Calculated properties

Task: estimate the r²SCAN with semicore states result for an In atom (bonded to 6 O at 2.11 to 2.28 Å) in low-density amorphous structure of InGaZnO4 at 5.24 grams per cubic centimetre (defect-free quenched configuration #8) (remark: such values missed their lab check, which had only other elements; a learned potential made the glass).
Answer: ¹¹⁵In nuclear quadrupole coupling constant (C_Q) -152 MHz